Calculated properties

[r2SCAN] BaLa5Sb6 in C2/m: shortest interatomic distance d_min = 3.209 Å
[PBEsol] AgBSe2, neutral Ag-on-Se antisite (3-fold site) in a sheet, 32-atom cell (remark: doubtful: a reported test of magnetic order or of stability may not show what is said of it): maximum host-atom displacement Δr_max = 0.929 Å
[r2SCAN] Sc2N in R-3m, (11-20) face, 9.6-Å-thick slab: electronic density of states near the Fermi level (within about 0.2 eV) = 0.961 states/eV per atom
[PBEsol] Pb2AlTaO6 in R-3, Si incorporated on the Al sublattice (Si(Al)), on 1 of 4 sublattice sites (remark: doubtful: the moment doesn't fit the electron count, so bands are partly filled on this k-mesh): total magnetization of the cell = 0.777 μ_B, maximum atom-resolved spin moment = 0.059 μ_B
[r2SCAN+D3(BJ)-ATM] Hf3S4Te2 in P3m1: electronic density of states near the Fermi level (within about 0.4 eV) = 0.192 states/eV per atom
[r2SCAN+rVV10] Y3BiO6 in R-3, La incorporated on the Y sublattice (La(Y)), on 1 of 12 sublattice sites (remark: doubtful: it includes the strain energy of another functional's geometry): ΔE_sub = 0.44 eV
[r2SCAN+SOC] Ti2Ni2Ag in P4/mbm, Zr incorporated on the Ti sublattice (Zr(Ti)), on 1 of 12 sublattice sites: electronic density of states near the Fermi level (within about 0.4 eV) = 0.750 states/eV per atom
[HSE06] BaGeAs, (11-20)-cut slab, thickness ~9 Å, Sb replacing the outermost As atoms: calculated E_g = 0.00 eV